Calculated properties

Crystal, System, Method, Remark, Intrinsic Ec from the steepest slope of the path (forward) [MV/cm], "Intrinsic switching field from the maximum slope of the energy path, backward [MV/cm]"
polar Pca2₁ phase of HfO₂ with 12.5 cat.% Y and 12.5 cat.% Ta, "zero stress, one Hf₂₄Y₄Ta₄O₆₄ SQS supercell, coherent switching path through the t-phase", r²SCAN+rVV10, this method missed its lab check; real films switch at far lower fields, 13.1, 14.8
polar orthorhombic (Pca21) HfO2 with Sc on 12.5% of the cation sites and Ta on 12.5% of the cation sites, "stress-free, one quasi-random Hf24Sc4Ta4O64 cell, uniform polarization reversal through the tetragonal structure", DFT (LDA), the same calculation in r2SCAN+rVV10 missed its lab check; the tetragonal structure is distorted; real films switch at far lower fields, 19.6, 20.2
wurtzite Al₀.₆₇Sc₀.₃₃N with 8.33% B on the cation sublattice, "Al₂₈Sc₁₆B₄N₄₈ SQS (one configuration), (0001) film strained biaxially by 0%, homogeneous +P to -P or reverse switching through the layered hexagonal structure", r²SCAN+rVV10, this method missed its lab check; real films switch at far lower fields, 24.2, 29.3
polar orthorhombic (Pca21) Hf0.5Zr0.5O2 with Si on 6.25% of the cation sites and uncompensated vacancies on 3.12% of the O sites, "stress-free, one quasi-random Hf15Zr15Si2O62 cell, uniform polarization reversal through the tetragonal structure", DFT-PBEsol, the same calculation in r2SCAN+rVV10 missed its lab check; the polar phase is strongly distorted; real films switch at far lower fields, 15.7, 5.3
"HfO₂:Ce (Pca2₁, Ce on 6.25% of cation sites)", "uniform switching with polar-spacer interchange, (111) film, ε_biax = -2%, one quasirandom Hf₃₀Ce₂O₆₄ cell", DFT (LDA), the same calculation in r2SCAN+rVV10 missed its lab check; real films switch at far lower fields, 12.7, 12.7
wurtzite Al0.67Sc0.33N with Be on 2.08% of the cation sites and O on 2.08% of the anion sites, "stress-free, one quasi-random Al31Sc16BeN47O cell, uniform polarization reversal through the layered hexagonal structure", DFT-r2SCAN, the same calculation in r2SCAN+rVV10 missed its lab check; real films switch at far lower fields, 13.4, 14.2
"ZrO₂:Ce (Pca2₁, Ce on 9.38% of cation sites)", "zero stress, single Zr₂₉Ce₃O₆₄ SQS, homogeneous polarization switching via Pbcm, O ions crossing the cation planes", DFT-PBEsol, the same calculation in r2SCAN+rVV10 missed its lab check; real films switch at far lower fields, 13.8, 13.8
polar Pca2₁ ZrO₂ containing Ba on 3.12% of cation sites together with compensating O-site vacancies on 1.56% of O sites, "uniform switching with polar-spacer interchange, (111) film, ε_biax = -2%, one quasirandom Zr₃₁BaO₆₃ cell", r²SCAN+rVV10, this method missed its lab check; real films switch at far lower fields, 7.9, 4.3
polar orthorhombic (Pca21) HfO2 with Ti on 12.5% of the cation sites, "stress-free, one quasi-random Hf28Ti4O64 cell, uniform polarization reversal through the tetragonal structure", DFT-r2SCAN, the same calculation in r2SCAN+rVV10 missed its lab check; the tetragonal structure is distorted; real films switch at far lower fields, 11.2, 14.1
polar orthorhombic (Pca21) HfO2 with N on 3.12% of the anion sites and compensating vacancies on 1.56% of the O sites, "stress-free, Hf32O61N2 cell, uniform polarization reversal through the tetragonal structure", DFT-PBEsol, the same calculation in r2SCAN+rVV10 missed its lab check; real films switch at far lower fields, 17.3, 13.4
wurtzite Ga₀.₇₅Sc₀.₂₅N with 25% Al on the cation sublattice, "fully relaxed, one Ga₂₄Sc₁₂Al₁₂N₄₈ SQS, uniform switching through the layered hexagonal (P6_3/mmc) structure", DFT-PBEsol, the same calculation in r2SCAN+rVV10 missed its lab check; real films switch at far lower fields, 21.4, 21.3
polar orthorhombic (Pca21) Hf0.5Zr0.5O2 with Gd on 6.25% of the cation sites and F on 3.12% of the anion sites, "stress-free, one quasi-random Hf15Zr15Gd2O62F2 cell, uniform polarization reversal with oxygen crossing the cation planes, through Pbcm", DFT (LDA), the same calculation in r2SCAN+rVV10 missed its lab check; real films switch at far lower fields, 17.5, 18.1